AgHg2AlTe4 in I-42m
functional: strained cells' stresses (r2SCAN+rVV10)
longitudinal modulus C_L as entered in AMSET: 66 GPa

hexagonal Te2Se in P6_3mc, hexagonal
functional: r2SCAN meta-GGA
total magnetic moment per atom: 0.0 μB/atom

Sr3Sn2O7 in Cmc21, temperature: 300
functional: r2SCAN meta-GGA
r2SCAN-BTE phonon thermal conductivity at 300 K, maximised over all directions: 2.88 W/m·K
directionally averaged lattice thermal conductivity κ_l at 300 K for a monoisotopic composition (Peierls–Boltzmann equation, r2SCAN): 2.50 W/m·K
r2SCAN BTE 4ph share of heat-carrying phonon scattering at T = 300 K: 13.3 %
phonon mean free path at 50% cumulative lattice thermal conductivity at 300 K (BTE, r2SCAN): 27.1 nm
lattice thermal conductivity along the a axis at 300 K from the Boltzmann transport equation with r2SCAN: 2.09 W/m·K
r2SCAN lattice thermal conductivity κ_L in the b direction at 300 K from the phonon Boltzmann equation: 2.52 W/m·K

rhombohedral Ho2S3 in R-3c, rhombohedral
functional: r2SCAN+rVV10
density ρ: 5.75 g/cm3
ΔE vs. competing phases: 25 meV atom⁻¹
experiment: Ho2S3 (monoclinic, P21/m): density = 5.92 g/cm³